Task: estimate the harmonic transition-state theory on r²SCAN+rVV10//rev-vdW-DF2 result for the reaction chd* → cyclo[CH2CHCHCHCHCH]* + H* on Ir(111) precovered with 2.5 Me-amd per nm² (1.61 nm² cell, Me-amd: N,N'-dimethylacetamidinate, chd: 1,3-cyclohexadiene) (remark: the same calculation in rev-vdW-DF2 missed its lab check on clean surfaces' barriers; may be too fast, as any rise to the separated fragments isn't counted).
Answer: log10 of the forward rate constant in s⁻¹ at 200 °C 6.7, log10 of the forward rate constant in s⁻¹ at 300 °C 7.8 and log10 of the forward rate constant in s⁻¹ at 400 °C 8.6

Q: What does harmonic transition-state theory on RPBE//rev-vdW-DF2 give for the elementary step CH3CH(CH3)OH* → CH3CH(CH3)O* + H* over Mo(110) in the presence of 1.7 adsorbed PhEt molecules per nm² (1.75 nm² cell, PhEt: ethylbenzene) (remark: the search may have missed a lower arrangement of the layer; may be too fast, as any rise to the separated fragments isn't counted; the reactant is unbound in this method, so this means little)?
A: The log10 of the forward rate constant in s⁻¹ at 200 °C is 10.7, the log10 of the forward rate constant in s⁻¹ at 300 °C is 11.1 and the log10 of the forward rate constant in s⁻¹ at 400 °C is 11.4.

Q: What does harmonic transition-state theory on optB88-vdW//rev-vdW-DF2 give for N2O* → N2* + O* on Ru(0001) already carrying 2.9 × 10¹⁴ CH2CHCH2/cm² (supercell area of 1.02 nm²) (remark: the same calculation in rev-vdW-DF2 missed its lab check on clean surfaces' barriers)?
A: The log10 of the forward rate constant in s⁻¹ at 200 °C is 12.2, the log10 of the forward rate constant in s⁻¹ at 300 °C is 12.4, the log10 of the forward rate constant in s⁻¹ at 400 °C is 12.6, the log10 of the backward rate constant in site⁻¹ s⁻¹ at 300 °C and unit coverages is -12.5 and the base-10 logarithm of the reaction probability per incident gas molecule at 300 °C, if not blocked by the layer is 0.0.